Calculated properties

Calculations on NiHf(BO₃)₂ in R3̄ (bands: r2scan) with DFT-r2SCAN yield an energy width W of the d bands nearest the Fermi level of 0.45 eV, a largest transfer integral within the frontier d-band manifold of 0.037 eV and an energy spread of the frontier d-orbital levels of 0.00 eV.
Calculations on Cu₂Mo₃O₁₂ in R3̄c (bands: r2scan) with DFT-r2SCAN yield an energy width W of the d bands nearest the Fermi level of 0.51 eV, a largest transfer integral within the frontier d-band manifold of 0.091 eV and an energy spread of the frontier d-orbital levels of 0.00 eV.
With DFT-r2SCAN, we obtain for AgTi₂O₅ in Cmcm (bands: r2scan) an energy width W of the d bands nearest the Fermi level of 1.10 eV, a largest transfer integral within the frontier d-band manifold of 0.231 eV and an energy spread of the frontier d-orbital levels of 0.00 eV.